First-principles data

rev-vdW-DF2 on r2SCAN+rVV10 geometries run on amorphous SiO2 with one OH group to six Si (modelled as Si36O75H6), one Ar atom (remark: not checked against measurements; the glass is a bond-switching model) finished: E(host + gas) − E(host) − E(free gas) at the most stable site (median of 5 cells) = -0.24 eV
r2SCAN+rVV10 run on hydrogenated a-C containing 36 atom % H (C96H54 supercell), one He atom (remark: not checked against measurements; the glass is a bond-switching model) finished: E(host + gas) − E(host) − E(free gas) at the most stable site (median of 5 cells) = -0.04 eV, median solution energy over 5 cells with zero-point correction (most favourable site in each, relative to the free gas, negative if bound) = -0.02 eV
rev-vdW-DF2 on r2SCAN+rVV10 geometries run on hydrogenated amorphous silicon, with 10% H (modelled as H12Si108), one H2O molecule (remark: not checked against measurements; a learned potential made the glass; for the intact gas, which may also react with the glass) finished: E(host + gas) − E(host) − E(free gas) at the most stable site (median of 5 cells) = -0.48 eV
PBE0-D3(BJ) on r2SCAN+rVV10 geometries run on amorphous La2O3, one H2O molecule (remark: not checked against measurements; a learned potential made the glass; for the intact gas, which may also react with the glass; in some cells a structure isn't fully relaxed, or the energy may include a settling of the glass) finished: E(host + gas) − E(host) − E(free gas) at the most stable site (median of 4 cells) = -1.10 eV
rev-vdW-DF2 on r2SCAN+rVV10 geometries run on organosilicate glass (SiCOH) with one methyl group to three Si (modelled as Si30C10O55H30), one H2O molecule (remark: not checked against measurements; the glass is a bond-switching model) finished: E(host + gas) − E(host) − E(free gas) at the most stable site (median of 5 cells) = -0.45 eV
r2SCAN on r2SCAN+rVV10 geometries run on hydrogen-free silicon oxycarbide glass with 9 atomic percent carbon (simulated as Si42C10O64), one H2O molecule (remark: not checked against measurements; the glass is a bond-switching model; for the intact gas, which may also react with the glass) finished: E(host + gas) − E(host) − E(free gas) at the most stable site (median of 5 cells) = -0.58 eV
PBE0-D3(BJ) on r2SCAN+rVV10 geometries run on amorphous porous organosilicate (SiCOH) with a 2:3 molar ratio of methyl groups to silicon (Si27C18O45H54 structural model), one Kr atom (remark: not checked against measurements; the glass is a bond-switching model) finished: E(host + gas) − E(host) − E(free gas) at the most stable site (median of 5 cells) = -0.23 eV
rev-vdW-DF2 on r2SCAN+rVV10 geometries run on hydrogenated amorphous silicon carbonitride (a-SiCN:H, 39 at.% H, Si36N22C28H54 cell), one NO molecule (remark: not checked against measurements; the glass is a bond-switching model; the search can miss sites where the gas takes an electron or reacts) finished: E(host + gas) − E(host) − E(free gas) at the most stable site (median of 5 cells) = -0.31 eV
rev-vdW-DF2 on r2SCAN+rVV10 geometries run on compacted SiO2 glass, one He atom (remark: not checked against measurements; the glass is a bond-switching model) finished: E(host + gas) − E(host) − E(free gas) at the most stable site (median of 5 cells) = -0.04 eV
r2SCAN on r2SCAN+rVV10 geometries run on BPSG dielectric containing three boron and two phosphorus atoms per 14 silicon atoms (represented by Si28B6P4O75), one Xe atom (remark: not checked against measurements; the glass is a bond-switching model) finished: E(host + gas) − E(host) − E(free gas) at the most stable site (median of 5 cells) = 0.24 eV
rev-vdW-DF2 on r2SCAN+rVV10 geometries run on FSG (SiOF) with 7 at.% F (modeled as Si36F8O68), one N2 molecule (remark: not checked against measurements; the glass is a bond-switching model) finished: E(host + gas) − E(host) − E(free gas) at the most stable site (median of 5 cells) = -0.25 eV
rev-vdW-DF2 on r2SCAN+rVV10 geometries run on Ta2O5 (amorphous), one Ar atom (remark: not checked against measurements; a learned potential made the glass) finished: E(host + gas) − E(host) − E(free gas) at the most stable site (median of 5 cells) = 0.29 eV